| compound | system | method | remark | result |
|---|---|---|---|---|
| bare platinum(111) | reaction Ru(tmm)(CO)3 → Ru(tmm)(CO)2* + CO* (Ru(tmm)(CO)3 = tricarbonyl(trimethylenemethane)ruthenium) at a full inhibitor layer of 3-hexyne (bound by hexyne → C6H9* + ½ H2; 3.0 per nm²), in-plane cell area 1.67 nm², pressure of the gas 10 Pa | transition-state theory on r2SCAN+rVV10 | not checked against measurements; a higher saddle may lie on the way; a surface atom is drawn up, over an unknown barrier; an unconfirmed saddle; the inhibitors move aside, over an unknown barrier; with estimated vibrations | Arrhenius activation energy of the reaction from the adsorbed state (250 °C) 2.69 eV; log10 of the prefactor of the reaction from the adsorbed state in s⁻¹ (250 °C) 11.8; log10 of the rate constant of the reaction from the adsorbed state in s⁻¹ (250 °C) -14.2; log10 of the reverse rate constant in s⁻¹ (250 °C) 1.7; log10 of the forward rate per site in s⁻¹, ignoring the reverse reaction (250 °C) -22.4 |
| non-crystalline RuO2 skin on Ru(0001) carrying 3.8 OH groups per nm² (native oxide of ruthenium, modelled) | reaction [C5H7O2]* + Ru(tmm)(CO)3 → [C5H7O2]Ru(tmm)(CO)2* + CO (Ru(tmm)(CO)3 = tricarbonyl(trimethylenemethane)ruthenium) at a full inhibitor layer of acetylacetone (enol) (bound by Hacac + OH* → C5H7O2* + H2O; 2.5 per nm²), in-plane cell area 1.57 nm², pressure of the gas 10 Pa | transition-state theory on r2SCAN+rVV10 | not checked against measurements; one patch of a glass that a learned potential made; with estimated vibrations | log10 of the net rate per site in s⁻¹, ignoring competing reactions (150 °C) -9.0; log10 of the net rate per site in s⁻¹, ignoring competing reactions (250 °C) -7.5; log10 of the net rate per site in s⁻¹, ignoring competing reactions (350 °C) -6.5 |
| Ru(0001), with a quarter layer of O in hcp hollows (2×2) | bis(ethylcyclopentadienyl)ruthenium adsorbed on a full inhibitor layer of aniline (bound by aniline → C6H6N* + ½ H2; 4.0 per nm²), less one molecule per cell,, 1.76 nm² cell | r2SCAN+rVV10 | not checked against measurements | molecular adsorption energy (negative if bound) -0.87 eV |
| a-HfO2 with an OH site density of 6.7 sites/nm² | reaction O-H* + Hf(NMe2)4 → O-Hf(NMe2)3* + HNMe2 (Hf(NMe2)4 = tetrakis(dimethylamido)hafnium) at a full inhibitor layer of butyl(dimethylamino)dimethylsilane (bound by SiMe2(nBu)(NMe2) + H* → SiC6H15* + C2H7N; 2.5 per nm²), in-plane cell area 1.19 nm² | r2SCAN+rVV10 | not checked against measurements; a surface atom is drawn up, over an unknown barrier; one patch of a glass that a learned potential made | reaction energy (from the separated reactants to the adsorbed products) 1.24 eV |
| amorphous Al2O3 surface with 7.2 F atoms per nm² | reaction Hf(MeCp)2Me(OMe) → Hf(MeCp)2(OMe)* + Me* (Hf(MeCp)2Me(OMe) = methoxo(methyl)bis(methylcyclopentadienyl)hafnium), in-plane cell area 2.22 nm², pressure of the gas 10 Pa | transition-state theory on optB88-vdW//r2SCAN+rVV10 | r2SCAN+rVV10 missed its lab check on sticking probabilities; a lower path may exist; a structure isn't fully relaxed; one patch of a glass that a learned potential made; the slab has a lower form; with estimated vibrations | log10 of the rate constant of the reaction from the adsorbed state in s⁻¹ (250 °C) -3.2 |
| bare copper(111) | reaction Hf(OiPr)4 → C12H27HfO4* + H* (by C-H scission; Hf(OiPr)4 = tetraisopropoxohafnium) at a full inhibitor layer of acetic acid (bound by AcOH → C2H3O2* + ½ H2; 6.7 per nm²), in-plane cell area 1.48 nm², pressure of the gas 10 Pa | transition-state theory on r2SCAN+rVV10 | not checked against measurements; a product has no bond to the surface, and might desorb; assumes that the H is carried off; the inhibitors move aside, over an unknown barrier; with estimated vibrations | log10 of the net rate per site in s⁻¹, ignoring competing reactions (150 °C) -24.8; log10 of the net rate per site in s⁻¹, ignoring competing reactions (250 °C) -20.7; log10 of the net rate per site in s⁻¹, ignoring competing reactions (350 °C) -17.9 |
| bare tungsten(110) | reaction [C4H9S]* + HfCp2Cl2 → Cl* + [C4H9S]Hf(C5H5)2Cl (HfCp2Cl2 = dichlorobis(cyclopentadienyl)hafnium) at a full inhibitor layer of butanethiol (bound by BuSH → C4H9S* + ½ H2; 6.1 per nm²), less one molecule per cell,, in-plane cell area 1.48 nm² | rev-vdW-DF2//r2SCAN+rVV10 | not checked against measurements; from a constrained structure, not a true saddle; the reference layer relaxed to a lower form | transition-state energy (relative to the separated reactants) 4.58 eV; activation barrier (from the adsorbed state) 5.13 eV |
| NH2-covered SiO2(101) in the α-cristobalite phase with an areal density of 4.9 NH2/nm² | reaction N-H* + HfCp(NMe2)3 → N-Hf(NMe2)3* + CpH (HfCp(NMe2)3 = (cyclopentadienyl)tris(dimethylamido)hafnium), in-plane cell area 1.63 nm² | ωB97M-V//r2SCAN+rVV10 | r2SCAN+rVV10 missed its lab check on barriers; a higher saddle may lie on the way; a lower path may exist; the slab has a lower form; the surface is metastable, as it has a lower form | activation barrier (from the adsorbed state) 1.93 eV; transition-state energy (relative to the separated reactants) 0.95 eV |
| Cu2O(100) with 5.6 bridging OH/nm² (model of native copper oxide) | reaction O-[C6H11]* + Ru(EtCp)2 → O-Ru(EtCp)* + [C6H11]EtCp (Ru(EtCp)2 = bis(ethylcyclopentadienyl)ruthenium) at a full inhibitor layer of 3-hexyne (bound by hexyne + H* → C6H11*; 2.8 per nm²), in-plane cell area 1.43 nm², pressure of the gas 10 Pa | transition-state theory on HSE06-D3(BJ)//r2SCAN+rVV10 | not checked against measurements; from a constrained structure, not a true saddle; with estimated vibrations | log10 of the rate constant of the reaction from the adsorbed state in s⁻¹ (250 °C) -40.7 |
| amorphous MoO3 with 4.1 OH per nm² (a model of molybdenum's native oxide), carrying the product of O-H* + Ru(acac)3 → O-Ru(acac)2* + Hacac | reaction Ru(acac)2* + H2 → RuH(acac)* + Hacac, in-plane cell area 1.46 nm² | r2SCAN+rVV10 | one patch of a glass that a learned potential made; the precursor's own reaction is doubtful | zero-point correction to the transition-state energy (relative to the separated reactants) 0.13 eV |
| clean (100) surface of TiN | reaction RuCpEt(CO)2 → Ru(C5H5)Et(CO)* + CO* (RuCpEt(CO)2 = dicarbonyl(cyclopentadienyl)(ethyl)ruthenium) at a full inhibitor layer of acetic acid (bound by AcOH → C2H3O2* + ½ H2; 5.6 per nm²), in-plane cell area 1.78 nm², pressure of the gas 10 Pa | transition-state theory on rev-vdW-DF2//r2SCAN+rVV10 | not checked against measurements; an unconfirmed saddle; with estimated vibrations | log10 of the rate constant of the reaction from the adsorbed state in s⁻¹ (250 °C) -10.0 |
| bare Mo(110) | triisobutylaluminium adsorbed on a full inhibitor layer of (dimethylamino)trimethylsilane (bound by SiMe3(NMe2) → SiC5H14N* + ½ H2; 2.0 per nm²), less one molecule per cell,, 1.54 nm² cell, gas at 10 Pa | transition-state theory on rev-vdW-DF2//r2SCAN+rVV10 | not checked against measurements; with estimated vibrations | log10 of the equilibrium fractional coverage by the intact molecule, ignoring reactions (250 °C) 0.0 |
| bare (001) surface of tetragonal β-Mo2N-type W2N | reaction MoO2Cl2 → MoO2Cl* + Cl* at a full inhibitor layer of (dimethylamino)trimethylsilane (bound by SiMe3(NMe2) → SiC5H14N* + ½ H2; 2.0 per nm²), in-plane cell area 1.46 nm² | optB88-vdW//r2SCAN+rVV10 | not checked against measurements; its electronic state is in doubt; the slab has a lower form | reaction energy (from the separated reactants to the adsorbed products) -5.36 eV |
| β-Si3N4(0001) with 6.0 OH and 6.0 NH per nm², carrying the product of O-H* + Mo(NMe2)4 → O-Mo(NMe2)3* + HNMe2 | H2 adsorbed, in-plane cell area 1.50 nm², pressure of the gas 10 Pa | transition-state theory on optB88-vdW//r2SCAN+rVV10 | not checked against measurements; a bond of the adsorbed molecule is much longer than in the gas; the precursor's own reaction is doubtful; the slab has a lower form | log10 of the equilibrium fractional coverage by the intact molecule, ignoring reactions (250 °C) -12.1 |
| hydroxyl-covered wurtzite ZnO(0001) (bridging OH coverage 5.6 nm⁻²) | reaction O-[C3H9Si]* + MoCl5 → O-MoCl4* + [C3H9Si]Cl at a full inhibitor layer of (dimethylamino)trimethylsilane (bound by SiMe3(NMe2) + H* → SiC3H9* + C2H7N; 2.8 per nm²), in-plane cell area 1.44 nm² | r2SCAN+rVV10 | a surface atom is drawn up, over an unknown barrier; may be too low, as electrons probably enter the slab's coarsely sampled conduction band; other bonds change too; the polar slab has an unscreened field | Bader charge of the reacting O atom at the transition state -1.07 e; Bader charge of the reacting Si atom at the transition state 2.94 e; Bader charge of the reacting Mo atom at the transition state 2.23 e; Bader charge of the reacting Cl atom at the transition state -0.60 e |
| bare rhodium(111) | MoO2Cl2 adsorbed, in-plane cell area 0.99 nm² | transition-state theory on r2SCAN+rVV10 | r2SCAN+rVV10's magnetism here may be an artefact | Arrhenius activation energy of molecular desorption (250 °C) 2.22 eV; log10 of the prefactor of molecular desorption in s⁻¹ (250 °C) 17.3; log10 of the rate constant of molecular desorption in s⁻¹ (150 °C) -9.2; log10 of the rate constant of molecular desorption in s⁻¹ (250 °C) -4.1; log10 of the rate constant of molecular desorption in s⁻¹ (350 °C) -0.7; log10 of the rate constant of molecular desorption in s⁻¹ (450 °C) 1.8 |
| clean (100) surface of TiC | reaction Ru(EtCp)2 → Ru(EtCp)* + EtCp* (Ru(EtCp)2 = bis(ethylcyclopentadienyl)ruthenium), in-plane cell area 1.21 nm² | r2SCAN+rVV10 | not checked against measurements | reaction energy (from the separated reactants to the adsorbed products, with the surface annealed) -0.59 eV |
| native oxide of tungsten, modeled as amorphous WO3 with 4.1 OH per nm² | reaction O-[C5H13O2Si]* + MoO2Cl2 → O-MoOCl2(O[C5H13O2Si])* at a full inhibitor layer of trimethoxy(propyl)silane (bound by Si(nPr)(OMe)3 + H* → SiC5H13O2* + CH4O; 2.0 per nm²), less one molecule per cell,, in-plane cell area 1.46 nm², pressure of the gas 10 Pa | transition-state theory on rev-vdW-DF2//r2SCAN+rVV10 | not checked against measurements; from a constrained structure, not a true saddle; one patch of a glass that a learned potential made; the product can fall back, so it assumes a further step that takes 1 s; with estimated vibrations | log10 of the net rate per site in s⁻¹, ignoring competing reactions (250 °C) -13.7; log10 of the net rate per site in s⁻¹, ignoring competing reactions (400 °C) -13.8; log10 of the net rate per site in s⁻¹, ignoring competing reactions (550 °C) -13.8 |